AgCdIrH$_6$ (#216) by vdW-DF2 -> volume 10.4 Å³ per atom
HfTiPd (P4/nmm) by vdW-DF3-opt2 -> formation energy -0.49 eV per atom
L11 PtCu (#166), +4.5% biaxial strain in the (11-20) plane, other dimensions held by PET-OMAD-S (machine-learned potential) (remark: without LO-TO splitting) -> highest zone-center phonon frequency 183 cm⁻¹
ordered Zr$_{0.5}$Ti$_{0.5}$C (#59) by SG4 -> volume 11.3 Å³ per atom